First-principles data

[a mean-field microkinetic model on optB88-vdW//rev-vdW-DF2 (worse than guessing on published processes)] thermal ALD of Mo on Mo(110) from Mo(C6H6)(CO)3, then H2O, doses: 10 Pa for 2 s then 100 Pa for 10 s, with 5 s purges (remark: this model missed its lab check; the model has no sink for the precursor's carbon, so any that stays limits growth; saturation is unsure, as dense layers rebuild the surface; no growth of Mo, with solid MoO2 favoured; that may be false, as this functional puts deposition too far uphill; the lack of growth may be false, as a ligand can't leave in the model): net growth per cycle (GPC) of Mo at 100 °C = 0.00 atoms/nm²